DFT results

1. gas-phase insertion reaction of GeH2 with TiBr4 giving Ti(GeH2Br)Br3: ωB97X-D3(BJ) reacting Ti-Br bond length in reactant 1 2.30 Å, Mayer bond order of the first reactant's reacting titanium–bromine bond 1.24, first reactant's Hirshfeld charge on titanium 0.30 e